DFT results

With DFT-HSE06, we obtain for the complex formed by Zr-site Ge and Zr-site Sc (Ge_Zr–Sc_Zr) in monoclinic ZrO2 (charge 0, spin 1/2, about C1 symmetry, nucleus: Zr with 7 O at 2.08 to 2.22 Å, 3.17 Å from the atom with the most spin) (remark: a lower, rearranged state exists) a quadrupolar coupling constant of ⁹¹Zr of -24.7 MHz, an EFG asymmetry (Vxx − Vyy)/Vzz of 0.65, a spin density integrated over the atom's Voronoi cell of -0.005 electrons, a local s-channel spin population (PAW-sphere projection) of -0.001 electrons and a d-orbital spin population in the atom's PAW sphere of -0.004 electrons.